Calculated properties

## Hf₃Zr₂Nb₃N₈ (Im3̄m, cubic)
r2SCAN meta-GGA results
D_calc: 10.09 g cm⁻³
energy relative to competing phases: 105 meV/atom
cohesive energy: 7.13 eV/atom
N(EF): 0.34 per eV per atom

## ThGe (P6₃/mmc, hexagonal)
r2SCAN meta-GGA results
D_calc: 8.89 g cm⁻³
energy relative to competing phases: 37 meV/atom
cohesive energy: 5.78 eV/atom
N(EF): 0.24 per eV per atom
experiment: ThGe (Fm-3m): density 9.17 g/cm³ (theoretical)

## HgBeTe₂ (I4̄2d, tetragonal)
r2SCAN+rVV10 results
D_calc: 6.97 g cm⁻³
energy relative to competing phases: 13 meV/atom
cohesive energy: 2.71 eV/atom

## Pt₁₄Te₂₅ (Cm, monoclinic)
r2SCAN+D4 results
D_calc: 10.27 g cm⁻³
energy relative to competing phases: 23 meV/atom
N(EF): 0.29 per eV per atom